Simulation summary

isolated TiO$_{2}$(101) slab of 6 cation layers cleaved from bulk anatase (I41/amd), bare | r²SCAN+rVV10 (remark: not checked against measurements) | mean nearest-neighbor cation–anion distance in cation layer 1 from the surface (two-face average) 1.918 Å | mean nearest-neighbor cation–anion distance in cation layer 2 from the surface (two-face average) 1.943 Å | mean nearest-neighbor cation–anion distance in cation layer 3 from the surface (two-face average) 1.944 Å